Calculated properties

Calculations on the gas-phase dissociative electron attachment e⁻ + SeCl(NHtBu) → SeCl⁻ + NHtBu with CCSD(T)//ωB97X-D3(BJ) (remark: not checked against measurements) yield a thermochemical threshold at 0 K of 0.14 eV. With CCSD(T)//ωB97X-D3(BJ), we obtain for the gas-phase dissociative ionization e⁻ + AsMe2(NEtMe) → AsMe(NEtMe)⁺ + CH3 + 2 e⁻ (remark: not checked against measurements) a thermochemical threshold at 0 K of 8.82 eV. With ωB97M-V//ωB97X-D3(BJ), we obtain for the gas-phase dissociative ionization e⁻ + SiMe3(hfac) → SiMe2(hfac)⁺ + CH3 + 2 e⁻ (hfac: hexafluoroacetylacetonato) (remark: not checked against measurements) a thermochemical threshold at 0 K of 8.60 eV. With B2GP-PLYP-D3(BJ)//ωB97X-D3(BJ), we obtain for the gas-phase dissociative ionization e⁻ + Mg(OH)(hfac) → Mg(hfac)⁺ + OH + 2 e⁻ (hfac: hexafluoroacetylacetonato) (remark: not checked against measurements) a thermochemical threshold at 0 K of 11.58 eV. Calculations on the gas-phase ion-pair formation e⁻ + GaCl2(SMe) → GaCl2⁻ + SMe⁺ (rearranged) + e⁻ with PBE0-D3(BJ)//ωB97X-D3(BJ) (remark: not checked against measurements) yield a thermochemical threshold at 0 K of 8.22 eV. Calculations on the gas-phase dissociative electron attachment e⁻ + YCp2Br → YCp2 + Br⁻ with B2GP-PLYP-D3(BJ)//ωB97X-D3(BJ) (remark: not checked against measurements) yield a thermochemical threshold at 0 K of 1.76 eV. With PBE0-D3(BJ)//ωB97X-D3(BJ), we obtain for the gas-phase dissociative ionization e⁻ + PH(NEt2)2 → PH(NEt2) + NEt2⁺ (rearranged) + 2 e⁻ (remark: not checked against measurements) a thermochemical threshold at 0 K of 7.81 eV. With PBE0-D3(BJ)//ωB97X-D3(BJ), we obtain for the gas-phase dissociative electron attachment e⁻ + AsH(NEtMe)2 → AsH(NEtMe) + NEtMe⁻ (remark: not checked against measurements) a thermochemical threshold at 0 K of 1.66 eV. With ωB97M-V//ωB97X-D3(BJ), we obtain for the gas-phase reaction TiCl4(pyridine) + e⁻ → TiCl4⁻ + pyridine⁺ + e⁻ (py: pyridine) (remark: not checked against measurements) a thermochemical threshold at 0 K of 6.66 eV. With CCSD(T)//ωB97X-D3(BJ), we obtain for the gas-phase dissociative ionization e⁻ + AlMe3(NMe3) → AlMe3 + NMe3⁺ + 2 e⁻ (remark: not checked against measurements) a thermochemical threshold at 0 K of 9.06 eV. With r²SCAN-D4//ωB97X-D3(BJ), we obtain for the Co(CO)(NO)⁻/Co(CO)(NO)(thf) DEA channel (gas phase, intact THF as the neutral fragment) (thf: tetrahydrofuran) (remark: not checked against measurements) a thermochemical threshold at 0 K of -0.34 eV. Calculations on the gas-phase dissociative ionization e⁻ + TaCl4(hfac) → TaCl3(hfac)⁺ + Cl + 2 e⁻ (hfac: hexafluoroacetylacetonato) with B2GP-PLYP-D3(BJ)//ωB97X-D3(BJ) (remark: not checked against measurements) yield a thermochemical threshold at 0 K of 10.74 eV. Calculations on the gas-phase dissociative ionization e⁻ + InMe2(NEtMe) → InMe(NEtMe) + CH3⁺ + 2 e⁻ with CCSD(T)//ωB97X-D3(BJ) (remark: not checked against measurements) yield a thermochemical threshold at 0 K of 12.54 eV. Calculations on the gas-phase dissociative ionization e⁻ + CrO2H(NMe2) → CrO2(NMe2)⁺ + H + 2 e⁻ with PBE0-D3(BJ)//ωB97X-D3(BJ) (remark: not checked against measurements; the double hybrid and the other functionals disagree) yield a thermochemical threshold at 0 K of 10.93 eV. With PBE0-D3(BJ)//ωB97X-D3(BJ), we obtain for the gas-phase ion-pair formation e⁻ + SeH(NEt2) → SeH⁻ + NEt2⁺ (rearranged) + e⁻ (remark: not checked against measurements) a thermochemical threshold at 0 K of 5.01 eV. Calculations on the fragmentation of an isolated MgH(NiPr2) molecule into MgH⁻ and NiPr2 upon electron attachment with PBE0-D3(BJ)//ωB97X-D3(BJ) (remark: not checked against measurements) yield a thermochemical threshold at 0 K of 2.12 eV. Calculations on the gas-phase ion-pair formation e⁻ + PdH(hfac) → PdH⁺ + hfac⁻ + e⁻ (hfac: hexafluoroacetylacetonato) with PBE0-D3(BJ)//ωB97X-D3(BJ) (remark: not checked against measurements) yield a thermochemical threshold at 0 K of 7.51 eV. With r²SCAN-D4//ωB97X-D3(BJ), we obtain for the gas-phase ion-pair formation e⁻ + Cr(CO)5(SMe2) → Cr(CO)4(SMe2)⁻ + CO⁺ + e⁻ (remark: not checked against measurements) a thermochemical threshold at 0 K of 13.96 eV. Calculations on the gas-phase dissociative electron attachment e⁻ + V(OH)(OEt)3 → V(OH)(OEt)2 + OEt⁻ with B2GP-PLYP-D3(BJ)//ωB97X-D3(BJ) (remark: not checked against measurements) yield a thermochemical threshold at 0 K of 2.09 eV. With ωB97M-V//ωB97X-D3(BJ), we obtain for dissociative electron ionisation of an isolated AsCl2(NiPr2) molecule into AsCl2⁺, neutral NiPr2 and 2 outgoing electrons (remark: not checked against measurements) a thermochemical threshold at 0 K of 11.15 eV. With PBE0-D3(BJ)//ωB97X-D3(BJ), we obtain for the gas-phase ion-pair formation e⁻ + P(NH2)(NHtBu)2 → P(NH2)(NHtBu)⁻ + NHtBu⁺ (rearranged) + e⁻ (remark: not checked against measurements) a thermochemical threshold at 0 K of 7.66 eV. With PBE0-D3(BJ)//ωB97X-D3(BJ), we obtain for the gas-phase dissociative ionization e⁻ + BMe2(NC4H8) → BMe(NC4H8) + CH3⁺ + 2 e⁻ (ligand: pyrrolidino) (remark: not checked against measurements) a thermochemical threshold at 0 K of 14.26 eV. Calculations on the gas-phase ion-pair formation e⁻ + InMe(OtBu) → InMe⁺ + OtBu⁻ + e⁻ with CCSD(T)//ωB97X-D3(BJ) (remark: not checked against measurements) yield a thermochemical threshold at 0 K of 7.54 eV. With ωB97M-V//ωB97X-D3(BJ), we obtain for the gas-phase dissociative ionization e⁻ + SbMe2(tBu) → SbMe(tBu)⁺ + CH3 + 2 e⁻ (remark: not checked against measurements) a thermochemical threshold at 0 K of 9.70 eV.